Computed values

SCAN gives triclinic ordered ZnSn0.25Ge0.25Si0.5N2 (P1) (-3% (001) biaxial strain) a computed lowest direct bandgap of 2.511 eV.

PBE gives trigonal ordered W0.5Mo0.5Se2 (P-3m1) a CBM effective mass of 0.58 m_e.